We ran DFT (r2SCAN) on ordered Ba₀.₅Ca₀.₅ZnGe in P3̄m1, #164 and found that its magnitude of e²qQ/h at the Ca site is 0.075 MHz, its highest Ca NQR frequency is 0.016 MHz, its zz component of the Zn electric-field-gradient tensor in its principal axis system is 10.8 ×10²¹ V/m², its Zn-site field-gradient asymmetry parameter is 0.00, its magnitude of e²qQ/h at the Zn site is 31.9 MHz and its highest Zn NQR frequency is 9.57 MHz. When BiYbLi in Pnma, #62 is calculated with r2SCAN+rVV10, the nearest-neighbour bond length d(Li–Bi) is 2.80 Å and the nearest-neighbour bond length d(Yb–Bi) is 3.20 Å. We ran r2SCAN+rVV10 on CdPbOF₂ in Cmcm, #63 and found that its hole effective mass along the b axis is 1.0 m_e, its c-axis hole mass mh,c is 3.1 m_e and its effective hole mass parallel to a is 3.2 m_e. We ran DFT (r2SCAN) on Zn₅Cu₆Si in Cmmm, #65 and found that its width of the energy range where the principal components of Re ε differ in sign is 0.00 eV and its average interband ε₂ between 800 and 2500 nm is 23. When Mg2ZrCo in P4mm is calculated with DFT (r2SCAN), the ε′(633 nm) is 0.47 and the ε″(633 nm) is 21. When Ca2MgSn in P4/mmm is calculated with DFT (r2SCAN), the CIELAB lightness L* is 79, the a* is -2, the colour coordinate b* is 1 and the metric chroma C*ab is 2. We ran r2SCAN+rVV10 on ScAg₄Y₃S₈ in R3̄m, #166 and found that its K/G is 4.10, its longitudinal speed of sound is 4.48 km/s, its transverse wave speed cT is 1.92 km/s, its average sound velocity is 2.17 km/s, its Debye temperature TD is 236 K and its minimum phonon thermal conductivity is 0.62 W m⁻¹ K⁻¹. We ran r2SCAN+U on VSn₃Sr₄O₁₂ in Fmmm, #69 and found that its magnetic moment on the vanadium atom is 0.82 μ_B. We ran DFT (r2SCAN) on SnGa₂Ag in C2/c, #15 and found that its DOS at the Fermi level is 0.34 per eV per atom. We ran DFT (r2SCAN) on RhNi₂Ge in Fmmm, #69 and found that its shear elastic modulus is 79.8 GPa, its Young's modulus is 213 GPa, its Poisson ratio is 0.33, its ρ is 10 g/cm^3, its bulk modulus under hydrostatic loading is 215 GPa and its Ranganathan–Ostoja-Starzewski anisotropy index is 0.48. When Ca3Y3Sn4 in Amm2 is calculated with DFT (r2SCAN), the 400–700 nm absorption cross section per volume of a sphere in water in the small-particle limit is 17 μm²/μm³ and the 700–1350 nm absorption cross section per volume of a sphere in water in the small-particle limit is 5.5 μm²/μm³. We ran DFT (r2SCAN) on Ti₂HfS in Cmcm, #63 and found that its ε″ (interband, 3 eV) is 16 and its ε″ (interband, 5 eV) is 8.9. We ran DFT (r2SCAN) on Sc2Ir4GaSi3 in P-4m2 and found that its 400–700 nm absorption cross section per volume of a sphere in water in the small-particle limit is 14 μm²/μm³ and its 700–1350 nm absorption cross section per volume of a sphere in water in the small-particle limit is 5.9 μm²/μm³. We ran DFT (r2SCAN) on VNiZn2 in P4/mmm and found that its average interband ε₂ between 800 and 2500 nm is 31. When FeNiRhIr in Pmm2 is calculated with DFT (r2SCAN), the DOS at the Fermi level is 0.67 per eV per atom. When Au₂Rh₃Ca₈ in Cmmm, #65 is calculated with DFT (r2SCAN), the DOS at the Fermi level is 0.31 per eV per atom. We ran DFT (r2SCAN) on Pd₂LaF₈ in C2/m, #12 and found that its average volume per atom is 14.9 Å^3/atom. When ordered Cs₀.₅Rb₀.₅InI₃ in R3, #146 is calculated with r2SCAN+rVV10, the Bader volume averaged over Cs sites is 43.2 Å³, the Bader volume averaged over Rb sites is 34.1 Å³, the Bader volume averaged over In sites is 22.4 Å³ and the Bader volume averaged over I sites is 53.2 Å³. When Fe₂Ac₃LiO₉ in P3̄m1, #164 is calculated with r2SCAN+U, the DOS at the Fermi level is 0.084 per eV per atom. When La6SbP4 in Cmcm is calculated with r2SCAN+rVV10, the mean net atomic charge of La from Bader analysis is 1.51 e, the mean net atomic charge of Sb from Bader analysis is -1.75 e and the mean net atomic charge of P from Bader analysis is -1.81 e. We ran r2SCAN+rVV10 on K6IBr3Cl2 in C2/m and found that its mean net atomic charge of K from Bader analysis is 0.84 e, its mean net atomic charge of I from Bader analysis is -0.80 e, its mean net atomic charge of Br from Bader analysis is -0.84 e and its mean net atomic charge of Cl from Bader analysis is -0.86 e. We ran DFT (r2SCAN) on CeTh4O10 in R-3m and found that its energy above the hull (EAH) is 5 meV atom⁻¹, its cohesive energy (E_coh) is 7.84 eV/atom, its ρ is 9.44 g/cm^3 and its ΔEf with SOC is -4.094 eV/atom. We ran hybrid DFT (HSE06) on Cs2CdZn2S4 in C2/m and found that its calculated band gap Eg is 3.13 eV. When RbAg2CeCl8 in P-1 is calculated with r2SCAN+rVV10, the average volume per atom is 27.9 Å^3/atom.